Calculated properties

crystal; case; theory; remark; result
short-circuited RuO2(100)/Pca2_1-ZrO2(001)/RuO2(100) heterostructure with each electrode terminated by its O plane; 8 cation planes thick, rutile RuO2 strained to fit the film, abrupt single-domain model, polarization counted from cubic fluorite, polarity named as it started, at the interface that the polarization points away from; r²SCAN+rVV10; "not checked against measurements; the film's middle turned into the tetragonal phase; an electrode reconstructed; the film reconstructed here"; "areal density of Zr(film)–Ru(electrode) contacts 15.0 per nm²; shortest distance from a film zirconium atom to an electrode ruthenium atom 2.88 Å; average Zr(film)–Ru(electrode) contact distance 3.34 Å"
Ru/o-Hf0.5Zr0.5O2/Ru stack in short circuit ((111)-oriented Pca2_1 film, (0001)-oriented metal); 6 cation planes thick, ordered alloy, hcp Ru strained to fit the film, abrupt single-domain model, polarization counted from cubic fluorite, with 1 O removed for each outermost cation at its top interface, polarized toward the top interface, at the interface that the polarization points toward; r²SCAN+rVV10; not checked against measurements; "areal density of Zr(film)–Ru(electrode) contacts 22.1 per nm²; shortest distance from a film zirconium atom to an electrode ruthenium atom 2.51 Å; average Zr(film)–Ru(electrode) contact distance 3.14 Å; areal density of Hf(film)–Ru(electrode) contacts 17.7 per nm²; shortest distance from a film hafnium atom to an electrode ruthenium atom 2.68 Å; average Hf(film)–Ru(electrode) contact distance 3.01 Å"